Interstitial N (N_i) in chalcopyrite CdGeAs2 was studied in r2SCAN, against HSE06's band edges, where its defect donor level below the conduction band edge equals 0.38 eV and its depth of the defect's deepest level from the nearer band edge equals 0.06 eV.
Within r2SCAN+rVV10, against HSE06's band edges, interstitial Fe in AgCd2AlTe4 (I-42m) is found to have a defect donor level below the conduction band edge of 0.27 eV, an acceptor charge transition level referenced to the VBM of 1.73 eV and a depth of the defect's deepest level from the nearer band edge of 0.44 eV.
Within a hydrogen-like model (on r2SCAN's band mass), interstitial H (H_i) in Ga1 In3 O6 (R-3, No. 148) (remark: a hydrogen-like estimate) is found to have a defect donor level below the conduction band edge of 0.02 eV and a depth of the defect's deepest level from the nearer band edge of 0.02 eV.
Interstitial C (C_i) in Ag2 Be1 S4 Si1 (I-4, No. 82) was studied in r2SCAN, against HSE06's band edges, where its defect donor level below the conduction band edge equals 2.50 eV, its acceptor charge transition level referenced to the VBM equals 2.26 eV and its depth of the defect's deepest level from the nearer band edge equals 1.13 eV.
Within r2SCAN, against HSE06's band edges, In incorporated on the Te sublattice (InTe) in α-TeO2 is found to have a defect donor level below the conduction band edge of 3.37 eV, an acceptor charge transition level referenced to the VBM of 0.78 eV, a depth of the defect's deepest level from the nearer band edge of 0.78 eV, a defect PL peak position of 2.25 eV and a classical carrier capture barrier ΔEb of 1.15 eV.
N on O's site in beta-Ga2O3 (C2/m) was studied in r2SCAN, against HSE06's band edges, where its defect donor level below the conduction band edge equals 2.80 eV, its acceptor charge transition level referenced to the VBM equals 3.02 eV, its depth of the defect's deepest level from the nearer band edge equals 1.38 eV, its defect PL peak position equals 2.01 eV and its classical carrier capture barrier ΔEb equals 1.00 eV.
Na on In's site in In4Sn3O12 (P-1) was studied in r2SCAN, against HSE06's band edges, where its defect donor level below the conduction band edge equals 1.29 eV, its acceptor charge transition level referenced to the VBM equals 1.49 eV and its depth of the defect's deepest level from the nearer band edge equals 1.29 eV.
A Cd vacancy (VCd) in tetragonal CdP2 was studied in r2SCAN, against HSE06's band edges, where its defect donor level below the conduction band edge equals 1.87 eV, its acceptor charge transition level referenced to the VBM equals 0.28 eV and its depth of the defect's deepest level from the nearer band edge equals 0.86 eV.